Simulation summary

We ran r2SCAN+rVV10 on RhGeTe3 in No. 148 (at 300 K) and found that its median heat-carrier speed in the least thermally conductive direction is 1.1 km/s and its median relaxation time of heat-carrying phonons along the lowest-κ direction is 130 ps.

We ran r2SCAN on lithium borocarbide (LiBC) in No. 194 (at 600 K) and found that its median speed of heat-carrying phonons along the highest-κ direction is 8.5 km/s and its median phonon lifetime (heat-carrying modes, κ_max direction) is 1.5 ps.

When Ba2CaGa2P4 in No. 12 (at 300 K) is calculated with r2SCAN+rVV10, the median speed of heat-carrying phonons along the highest-κ direction is 1.6 km/s and the median phonon lifetime (heat-carrying modes, κ_max direction) is 9.0 ps.

When Ce2AuP2O in No. 2 (at 300 K) is calculated with r2SCAN, the median heat-carrier speed in the least thermally conductive direction is 1.3 km/s and the median relaxation time of heat-carrying phonons along the lowest-κ direction is 22 ps.

When SrCr2O4 in Pmmn (at 300 K) is calculated with r2SCAN+U, the median speed of heat-carrying phonons along the highest-κ direction is 3.1 km/s and the median phonon lifetime (heat-carrying modes, κ_max direction) is 7.6 ps.

When BaSc2S4 in No. 62 (at 600 K) is calculated with r2SCAN, the median speed of heat-carrying phonons along the highest-κ direction is 1.8 km/s and the median phonon lifetime (heat-carrying modes, κ_max direction) is 2.8 ps.

When Na2ZnGe2Se6 in No. 140 (at 300 K) is calculated with r2SCAN+rVV10, the median speed of heat-carrying phonons along the highest-κ direction is 2.1 km/s and the median phonon lifetime (heat-carrying modes, κ_max direction) is 5.0 ps.

We ran r2SCAN on Sr3Cu2Zn2As4 in No. 164 (at 300 K) and found that its median heat-carrier speed in the least thermally conductive direction is 1.8 km/s and its median relaxation time of heat-carrying phonons along the lowest-κ direction is 27 ps.

We ran r2SCAN+rVV10 on Sr2AlSbTe5 in No. 36 (at 300 K) and found that its median speed of heat-carrying phonons along the highest-κ direction is 1.1 km/s and its median phonon lifetime (heat-carrying modes, κ_max direction) is 6.1 ps.

We ran r2SCAN+rVV10 on LaInTe2 in No. 38 (at 300 K) and found that its median speed of heat-carrying phonons along the highest-κ direction is 1.4 km/s and its median phonon lifetime (heat-carrying modes, κ_max direction) is 3.7 ps.

We ran r2SCAN on CaCuO2 in No. 63 (at 300 K) and found that its median speed of heat-carrying phonons along the highest-κ direction is 3.8 km/s and its median phonon lifetime (heat-carrying modes, κ_max direction) is 4.2 ps.

We ran r2SCAN+U on Ni2PdO4 in No. 65 (at 600 K) and found that its median speed of heat-carrying phonons along the highest-κ direction is 2.8 km/s and its median phonon lifetime (heat-carrying modes, κ_max direction) is 3.1 ps.

We ran r2SCAN on phenacite-type germanium nitride (at 300 K) and found that its median speed of heat-carrying phonons along the highest-κ direction is 3.3 km/s and its median phonon lifetime (heat-carrying modes, κ_max direction) is 20 ps.

When α-TiNBr in Pmmn (at 600 K) is calculated with r2SCAN+rVV10, the median speed of heat-carrying phonons along the highest-κ direction is 3.2 km/s and the median phonon lifetime (heat-carrying modes, κ_max direction) is 2.9 ps.

We ran r2SCAN on Ca3Fe2N4 in No. 44 (at 300 K) and found that its median heat-carrier speed in the least thermally conductive direction is 2.0 km/s and its median relaxation time of heat-carrying phonons along the lowest-κ direction is 3.6 ps.

When KTbGeS4 in P21 (at 300 K) is calculated with r2SCAN+rVV10, the median heat-carrier speed in the least thermally conductive direction is 1.2 km/s and the median relaxation time of heat-carrying phonons along the lowest-κ direction is 12 ps.

When Sr2BiGaS5 in No. 36 (at 300 K) is calculated with r2SCAN+rVV10, the median heat-carrier speed in the least thermally conductive direction is 1.7 km/s and the median relaxation time of heat-carrying phonons along the lowest-κ direction is 20 ps.

We ran r2SCAN+rVV10 on GaGeAsS in P3m1 (at 300 K) and found that its median heat-carrier speed in the least thermally conductive direction is 1.1 km/s and its median relaxation time of heat-carrying phonons along the lowest-κ direction is 97 ps.

When PbTi3O7 in No. 11 (at 300 K) is calculated with r2SCAN, the median heat-carrier speed in the least thermally conductive direction is 1.6 km/s and the median relaxation time of heat-carrying phonons along the lowest-κ direction is 11 ps.

We ran r2SCAN on Sr2Zn2O2TeSe in No. 156 (at 300 K) and found that its median speed of heat-carrying phonons along the highest-κ direction is 1.4 km/s and its median phonon lifetime (heat-carrying modes, κ_max direction) is 9.0 ps.

When AlGeS in No. 166 (at 300 K) is calculated with r2SCAN+rVV10, the median speed of heat-carrying phonons along the highest-κ direction is 2.5 km/s and the median phonon lifetime (heat-carrying modes, κ_max direction) is 25 ps.

We ran r2SCAN+U on NiVO4 in No. 12 (at 600 K) and found that its median speed of heat-carrying phonons along the highest-κ direction is 3.2 km/s and its median phonon lifetime (heat-carrying modes, κ_max direction) is 3.5 ps.

We ran r2SCAN+rVV10 on Mo2Se3S in No. 156 (at 300 K) and found that its median heat-carrier speed in the least thermally conductive direction is 1.5 km/s and its median relaxation time of heat-carrying phonons along the lowest-κ direction is 88 ps.

We ran r2SCAN on Ac2BiIrO8 in No. 2 (at 600 K) and found that its median heat-carrier speed in the least thermally conductive direction is 1.3 km/s and its median relaxation time of heat-carrying phonons along the lowest-κ direction is 9.4 ps.